Formula, System, Theory, Remark, "Charge transition level above the Si VBM for 0 → -1, at the fixed geometry of the initial charge state [eV]", Reorganisation energy released in charge state -1 after vertical charge transition from 0 [eV], Configuration coordinate displacement ΔQ for the 0/-1 transition [amu^½ Å]
an O dangling bond (backed by one Si) near the interface of SiO2 on Si(001) (model 2), 3.8 Å into the amorphous SiO2 from interface 2, HSE, one site in one model; one charge is only metastable; its depth differs with its charge; this method missed its lab check; includes rebonding, 0.93, 1.32, 8.8